formula  symmetry  functional  plasma frequency ω_p [eV]  Fermi-surface rms average of v_F [×10⁵ m/s]  ρλ [×10⁻¹⁶ Ω m²]  minimum plasma frequency [eV]  maximum plasma energy ħω_p [eV]  ρλ product along the best axis [×10⁻¹⁶ Ω m²]
Ni3Sc2Si5  Ibam, orthorhombic  r2SCAN  3.14  4.40  23.8  2.60  3.40  20.4
Ni6Cu5Ge  Immm  r2SCAN  5.06  4.32  9.05  4.57  5.68  7.68
Ca4PSi  I4_1/amd, tetragonal  r2SCAN  2.53  4.03  31.8  2.22  2.67  28.4
La2Ru3Ga9  Cmcm  r2SCAN  2.21  2.57  28.7  1.75  2.41  24.6